Calculated properties

crystal; space group; theory; density of states N(E) averaged over approximately EF ± 0.2 eV [states/eV per atom]
In₂Au₃Pd₂Sb₃; P2/m; GGA-PBE; 0.407